Computed values

compound  space group  theory  result
RbInSn  P4/nmm  DFT (r2SCAN)  formation energy from the elements -0.3 eV/atom
B2 Cr1 Ge1 Mo4  I4/mcm  DFT (r2SCAN)  maximum on-site magnetic moment 1.66 μ_B; μ<sub>0M</sub> 0.00 T; spin polarization ratio at the Fermi energy (absolute value) 0.0 %; magnetic energy difference ΔE = E<sub>other</sub> − E<sub>FM</sub> (lowest-energy other order) -28 meV per magnetic atom